Computed values

We ran r2SCAN+rVV10 on a freestanding ZrO2 membrane with (011) faces and 8 cation layers, derived from the polar oIII polymorph (Pca2_1) (polarization along c, HCl adsorbed on both sides, 3 per side per 38 Å² surface cell) (remark: not checked against measurements; it may have no barrier to the lower form; only metastable) and found that its average Bader charge on the cations of cation plane 7, counting from the surface with positive polarization charge is 2.70 e and its average Bader charge on the cations of cation plane 8, counting from the surface with positive polarization charge is 2.63 e.